{"formula": "LaYSbBi", "sg": "R3m", "case": "substitutional selenium on the antimony site, 1 of 7 replaced", "xc": "r2SCAN+SOC", "remark": "doubtful", "substitution energy [eV]": -1.49}
{"formula": "Ni2Nb3", "sg": "I4/mmm", "xc": "rev-vdW-DF2", "density of states within about 0.2 eV of the Fermi level [states/eV per atom]": 0.973}
{"formula": "GaCr3Mg2S8", "sg": "R-3m", "case": "neutral magnesium on the chromium site, 28-atom supercell, referenced to the pure elements", "xc": "PBEsol", "remark": "not the ground state", "defect formation energy [eV]": -0.34}
{"formula": "ZnCuAgY3Mg3", "sg": "P3", "case": "substitutional indium on the zinc site, 1 of 6 replaced", "xc": "HSE06", "substitution energy [eV]": -0.55}